Calculated properties

CsCl-type RuAl Σ9 (221)[1-10] symmetric tilt grain boundary with interstitial H, 3.75 at/nm² of solute; r2SCAN; shortest H-Ru distance: 1.77 Å; shortest H-Al distance: 2.01 Å; Bader charge of the H solute: -0.37 e; expansion normal to the boundary, relative to the clean one: 0.11 Å